Ni solute at the fcc Rh Σ3 (111)[1-10] STGB (coherent twin), substituting for Rh, 1.33 solute atoms per nm² by PBEsol + Landauer transport (remark: the same calculation in r2SCAN missed its lab check on pure metals' clean boundaries; what a magnetic solute adds depends strongly on the functional; the functionals differ on the solute's moment; may not be converged; its magnetic state is unsure) → specific resistance added to the clean boundary's 0.0307 fΩ m², specific resistance 0.109 fΩ m², mean electron reflection probability 19.3 %, Landauer conductance per area 1.775 ×10¹⁵ S/m²